Computed values

GGA-PBEsol predicts that NbPSe (Immm) has a calculated energy gap of 0.00 eV. BEEF-vdW gives Sn3SSe2 (C2/c) a calculated energy gap of 0.00 eV. vdW-DF3-opt1 predicts that ordered Hf2.5Zr0.5GaN (No. 38) has a ΔHf of -1.16 eV/atom. GGA-PBEsol gives Ti3SnO8 (Immm) a maximum zone-centre phonon frequency ω_max of the modelled cell of 775.1 cm⁻¹. GGA-PBEsol gives ordered ZnS0.6Se0.2Te0.2 (No. 160) (+3% biaxial strain in the (10-10) plane, other dimensions held) a calculated energy gap of 0.00 eV. GGA-PBEsol predicts that ordered Cs0.5K0.5NaTe (No. 99) has a hole conductivity effective mass (directional harmonic mean) of 0.912 m_e, an arithmetic mean of the Voigt and Reuss shear moduli of 7.92 GPa, a VRH Young's modulus of 20.60 GPa, an elastic stiffness coefficient c11 of 31.27 GPa and an elastic stiffness coefficient c12 of 6.71 GPa. HSE predicts that Pb6S3SeTe2 (C2/m) (+3.6% shear strain between [010] and [100]) has an average nearest-neighbor distance of 2.995 Å, a min. Te–1NN distance of 3.157 Å and a maximum distance from Te to its first-shell neighbors of 3.281 Å. HSE predicts that RuCoPbO6 (No. 149) (remark: doubtful; without LO-TO splitting) has a highest Γ-point phonon frequency of 733 cm⁻¹. LDA gives V2MoP3 (No. 155) an atomic volume of 13.1 Å³ per atom. r²SCAN gives ScAl4Sb4P (No. 82) a compression modulus of 57 GPa. LDA+U predicts that beta-BaZrP2O8 has a calculated energy gap of 3.89 eV. HSE gives LiIrS2 (P3m1) an atomic volume of 17.1 Å³ per atom. HSE gives Cu2HgGeS2Te2 (No. 5) (+2% biaxial strain in the (010) plane, other dimensions held) a calculated energy gap of 0.65 eV. r²SCAN predicts that CsScO2 (No. 166) has a hole conductivity effective mass (directional harmonic mean) of 1.113 m_e. r²SCAN gives CrCdAlF6 (No. 149) a CBM effective mass of 1.54 m_e. r²SCAN gives TiPtCu (P4/nmm) (on the lattice of TiPtAu) a DOS within ~0.2 eV of EF of 0.405 states/eV per atom, a Drude plasma energy ħω_p averaged over directions of 3.838 eV, an ab-plane unscreened plasma frequency of 4.192 eV, a c-axis unscreened plasma energy of 3.010 eV, a mean ρ0 × λ over crystal directions of 16.76 10⁻¹⁶ Ω m² and a resistivity–mean free path product in the basal plane of 14.31 10⁻¹⁶ Ω m². GGA-PBEsol gives CdSnN2 (No. 166) a DOS within ~0.2 eV of EF of 0.081 states/eV per atom. PET-MAD-S 1.6 (machine-learned potential) gives ordered Cd0.25Zn0.75S0.75Se0.25 (No. 160) (remark: without LO-TO splitting) a highest Γ-point phonon frequency of 332 cm⁻¹. PET-MAD-S 1.6 (machine-learned potential) predicts that ZrVC (No. 122) (remark: doubtful: the cell is unstable against strain in DFT) has an arithmetic mean of the Voigt and Reuss shear moduli of 88.71 GPa, a VRH Young's modulus of 227.9 GPa, an elastic stiffness coefficient c11 of 357.7 GPa, an elastic stiffness coefficient c12 of 65.28 GPa, an elastic stiffness coefficient c13 of 106.6 GPa and an elastic stiffness coefficient c33 of 316.3 GPa. HSE predicts that MgCd3SSe3 (R3m) (remark: without LO-TO splitting) has a highest Γ-point phonon frequency of 307 cm⁻¹. r²SCAN gives WP2 (No. 12) (+3% uniaxial strain along [100], other dimensions held) a lowest zone-center optical phonon frequency (negative if imaginary) of 128.1 cm⁻¹. GGA-PBEsol gives W2IrNi (Pmmm) an atomic volume of 13.9 Å³ per atom. MACE-MPA-0 (machine-learned potential) gives ZnCd5S4Te2 (No. 1) an atomic volume of 28.1 Å³ per atom. HSE predicts that CdHg2Te3 (I-4m2) has a calculated minimum vertical band gap of 0.374 eV. r²SCAN predicts that Na3AgCl3Br (No. 221) has a ΔHf of -1.67 eV/atom. GGA-PBEsol gives Pd2AgZn6 (No. 189) an atomic volume of 14.4 Å³ per atom. r²SCAN predicts that SrCaGe2Se4 (P2/m) (-2.4% biaxial strain in the (001) plane) has an atomic volume of 25.0 Å³ per atom. GGA-PBEsol gives Na2LiTaO4 (Cm) an atomic volume of 11.4 Å³ per atom. PET-OMAD-S (machine-learned potential) predicts that Na2BaSnCl6 (No. 146) (on the lattice of Na2SrSnCl6) (remark: without LO-TO splitting) has a highest Γ-point phonon frequency of 214 cm⁻¹. HSE predicts that CaPdCuGe2 (No. 119) has a DOS within ~0.2 eV of EF of 0.357 states/eV per atom. r²SCAN predicts that RbLiZn3O4 (No. 8) (remark: without LO-TO splitting) has a highest Γ-point phonon frequency of 623 cm⁻¹. r²SCAN+D3(BJ) predicts that V2Se3Te (P-6m2) (remark: without LO-TO splitting) has a highest Γ-point phonon frequency of 346 cm⁻¹.